crystal	symmetry	case	functional	remark	result
amorphous multicomponent oxide with In, Ga and Zn cations in a mole ratio of 3:1:2	-	O atom (bonded to 2 In and 2 Zn at 1.91 to 2.29 Å), defect-free, quenched sample 4	DFT (r2SCAN)	such values missed their lab check; a learned potential made the glass; the sign means little, as η is near 1	quadrupole coupling C_Q of ¹⁷O 1.82 MHz; field-gradient asymmetry η 0.96
α-quartz silica	P3221, no. 154	boron-arsenic pair (B_Si–As_Si), charge -1, spin 1/2, about C1 symmetry, nucleus: As with 4 O at 1.75 to 1.89 Å, part of the defect and with the most spin	DD-PBE0 on HSE06 geometries	this charge is never the stable one; the isotropic part lacks core polarization	isotropic ⁷⁵As hyperfine coupling a 3802 MHz; axial ⁷⁵As hyperfine coupling b (A∥ = a + 2b) 93.7 MHz